## Al₂GaIn₄P₇ (space group R3m), at 2 GPa
SCAN results
volume per atom: 22.7 A^3/atom

## CuZr (space group Cm), +1.2% biaxial strain in the (100) plane
EAM (force field) results
remark: doubtful: it relaxed to a cell whose proportions differ from the given one's by over 8%
volume per atom: 18.4 A^3/atom

## CuLiF₂ (space group P4/mmm)
optB88-vdW results
remark: doubtful: it relaxed to a cell whose proportions differ from the given one's by over 8%
volume per atom: 10.9 A^3/atom

## ordered Hg₀.₅Zn₀.₅S (space group P3m1)
Stillinger-Weber (force field) results
volume per atom: 22.3 A^3/atom

## In₃ScO₆ (space group R3)
GGA-PBEsol results
volume per atom: 12.5 A^3/atom

## Pd₃PtGeSi₃ (space group Pm)
r2SCAN+rVV10 results
volume per atom: 15.1 A^3/atom

## Si₃GeSn₂ (space group I4̄m2), at 3 GPa
GGA-PBEsol results
volume per atom: 24.0 A^3/atom

## Ti₂PbSrO₆ (space group Imm2), uniaxial [001] strain of -1.5%
GGA-PBE results
volume per atom: 12.5 A^3/atom

## ordered BeSe₀.₇₅S₀.₂₅ (space group P4̄3m)
GFN1-xTB (tight binding) results
volume per atom: 16.4 A^3/atom

## WCrN₂ (space group P6̄m2), -0.5% isotropic strain within the (0001) plane
GGA-PBEsol results
volume per atom: 9.0 A^3/atom

## BaSbBr (space group Fmmm)
GGA-PBE results
volume per atom: 39.3 A^3/atom

## Hg₄CI₄ (space group I4/mmm)
SevenNet-l3i5 (machine-learned potential) results
volume per atom: 28.4 A^3/atom